| Formula | Space group | System | Functional | Remark | Result |
|---|---|---|---|---|---|
| Zr₂TiPd₂Ni₂As₄ | No. 6 | +3% biaxial strain in the (001) plane, other dimensions held | DFT (PBEsol) | - | reflectivity at 589 nm 51.74 %; refractive index n (λ = 589 nm) 3.482; Im(ñ) at 589 nm 2.962; refractive index n (λ = 193 nm) 1.737; Im(ñ) at 193 nm 2.144 |
| YCoIn₅ | No. 123 | +2.4% uniaxial strain along [001], other dimensions held | DFT (PBEsol) | - | reflectivity at 589 nm 66.03 %; refractive index n (λ = 589 nm) 3.672; Im(ñ) at 589 nm 4.627; refractive index n (λ = 193 nm) 0.711; Im(ñ) at 193 nm 2.266 |
| CoIrAl₂ | No. 139 | on the lattice of CoNiAl2 | DFT (PBEsol) | - | reflectivity at 589 nm 53.52 %; refractive index n (λ = 589 nm) 2.542; Im(ñ) at 589 nm 3.054; refractive index n (λ = 193 nm) 2.510; Im(ñ) at 193 nm 1.457 |
| ferberite (FeWO4) | P2/c | +2.25% biaxial strain in the (001) plane | DFT (r2SCAN) | doubtful: two programs disagree under PBEsol | reflectivity at 589 nm 14.46 %; Im(ñ) at 589 nm 0.162; Im(ñ) at 193 nm 1.135 |
| RuCuAl₃ | No. 107 | +6.75% shear strain between [110] and [001] | DFT (PBEsol) | - | reflectivity at 589 nm 50.45 %; refractive index n (λ = 589 nm) 3.176; Im(ñ) at 589 nm 2.864; refractive index n (λ = 193 nm) 1.415; Im(ñ) at 193 nm 2.521 |
| Au₅Al₂ | No. 15 | on the lattice of Cd5Al2 | DFT (r2SCAN) | - | reflectivity at 589 nm 74.70 %; refractive index n (λ = 589 nm) 1.456; Im(ñ) at 589 nm 4.122; refractive index n (λ = 193 nm) 1.205; Im(ñ) at 193 nm 1.506 |
| La₂Ni₄CuSi₃ | No. 115 | -1% biaxial strain in the (110) plane | DFT (r2SCAN) | - | reflectivity at 589 nm 52.87 %; refractive index n (λ = 589 nm) 2.615; Im(ñ) at 589 nm 3.021; refractive index n (λ = 193 nm) 1.609; Im(ñ) at 193 nm 1.943 |
| cubic PbVO₃ | No. 221 | on the lattice of BaVO3 | DFT (PBEsol) | doubtful | reflectivity at 589 nm 23.87 %; refractive index n (λ = 589 nm) 2.893; Im(ñ) at 589 nm 0.212; refractive index n (λ = 193 nm) 2.455; Im(ñ) at 193 nm 1.744 |
| ZnGeSe | No. 156 | - | r2SCAN+rVV10 | - | reflectivity at 589 nm 68.91 %; refractive index n (λ = 589 nm) 2.970; Im(ñ) at 589 nm 4.738; refractive index n (λ = 193 nm) 0.998; Im(ñ) at 193 nm 1.743 |
| Ca2PbBiO6 | R3 | - | mTASK | - | reflectivity at 589 nm 9.060 %; refractive index n (λ = 589 nm) 1.813; Im(ñ) at 589 nm 0.247; refractive index n (λ = 193 nm) 1.353; Im(ñ) at 193 nm 0.855 |
| Bi₂LaAlO₆ | No. 123 | - | r2SCAN+rVV10 | - | reflectivity at 589 nm 40.16 %; refractive index n (λ = 589 nm) 3.943; Im(ñ) at 589 nm 1.387; refractive index n (λ = 193 nm) 0.549; Im(ñ) at 193 nm 1.053 |
| Sc₂Zr₃N₄ | No. 164 | - | DFT (r2SCAN) | - | reflectivity at 589 nm 38.69 %; refractive index n (λ = 589 nm) 1.595; Im(ñ) at 589 nm 1.916; refractive index n (λ = 193 nm) 2.241; Im(ñ) at 193 nm 1.637 |
| PbSn2ZnTe4 | Pmm2 | at 1 GPa | DFT (r2SCAN) | - | reflectivity at 589 nm 54.07 %; refractive index n (λ = 589 nm) 4.594; Im(ñ) at 589 nm 2.952; refractive index n (λ = 193 nm) 1.325; Im(ñ) at 193 nm 1.840 |
| In₄N₃P | No. 8 | - | DFT (r2SCAN) | - | reflectivity at 589 nm 23.89 %; refractive index n (λ = 589 nm) 2.830; Im(ñ) at 589 nm 0.451; refractive index n (λ = 193 nm) 2.125; Im(ñ) at 193 nm 1.611 |
| Tl₃SeO₃F₃ | No. 160 | - | DFT (PBEsol) | - | reflectivity at 589 nm 26.38 %; refractive index n (λ = 193 nm) 2.187; Im(ñ) at 193 nm 1.110 |
| Ti₄TaGe₅ | No. 123 | - | DFT (PBEsol) | - | reflectivity at 589 nm 65.20 %; refractive index n (λ = 589 nm) 2.523; Im(ñ) at 589 nm 4.073; Im(ñ) at 193 nm 2.842 |